Calculated properties

| Crystal | System | Method | Remark | E_pot − E_pot(slab at rest, projectile at ∞) [eV] |
|---|---|---|---|---|
| bare Pt(111) slab | one impact of a neutral 4 eV Xe atom, incident at 45° from the normal, on a line that passes 0.70 Å from Pt at the top and 1.57 Å from Pt at the top, slab at 0 K, at the moment of the greatest force on the projectile | RPBE on r2SCAN geometries | not checked against measurements; one trajectory, not a mean | 2.67 |
| clean m-HfO2(-111) | one impact of a neutral 25 eV Ar atom, incident along the normal, aimed at a point 0.1 Å from the highest Hf atom, on a line that passes 1.69 Å from O at the top and 0.10 Å from Hf 0.9 Å below the top, slab at 0 K, at the moment of the greatest force on the projectile | RPBE on r2SCAN geometries | not checked against measurements; one trajectory, not a mean | 21.46 |
| bare W(110) slab | one impact of a neutral 35 eV Ar atom, incident along the normal, aimed at a point 0.1 Å from the highest W atom, on a line that passes 0.10 Å from W at the top and 1.48 Å from W 2.1 Å below the top, slab at 0 K, at the moment of the greatest force on the projectile | PBEsol on r2SCAN geometries | not checked against measurements; one trajectory, not a mean | 28.44 |
| Si(100)-(2×1), with one H on each dimer atom | one impact of a neutral 25 eV Ar atom, incident along the normal, on a line that passes 1.92 Å from Si 1.2 Å below the top and 0.14 Å from Si 2.5 Å below the top, slab at 0 K, at the moment of the greatest force on the projectile | PBEsol on r2SCAN geometries | not checked against measurements; one trajectory, not a mean | 12.89 |